DFT results

1. monoclinic Al1 As4 Ga3 In2 Sb2 (C2): r2SCAN average volume per atom 26.7 Å^3/atom
2. rhombohedral Ge2 Pb1 Si1 (R3m), (11-20) surface plane, film 4.2 angstroms in thickness: PBEsol+D3(BJ) computed bandgap energy 0.28 eV
3. trigonal Cd3 S1 Se1 Te1 (P3m1): SCAN computed E_LUMO − E_HOMO 0.172 eV
4. 1T-tin diselenide, isolated sheet, number of layers: 5: PBE0@PBE ionization energy 6.64 eV
5. rock-salt InP (Fm-3m), (001) surface, 10.9 Å film: LDA (VWN) density of electronic states g(E) within roughly 0.2 eV on either side of the Fermi level 0.472 states/eV per atom
6. orthorhombic As1 Ge1 Se1 (Pnna), isolated sheet, number of layers: 2: LDA computed bandgap energy 1.71 eV
7. monoclinic Ge2 N1 O1 P1 (Cc), (010) surface plane, film 9.3 angstroms in thickness: PBEsol avg. NN distance rNN 1.896 Å, z_max − z_min of the slab's atomic positions 8.287 Å, minimum nearest-neighbour distance 1.756 Å
8. trigonal Au1 S1 Sc1 Se1 (P3m1), isolated sheet, number of layers: 1: PET-MAD-S 1.6+D3(BJ) (machine-learned potential) cleaving energy 0.39 J/m2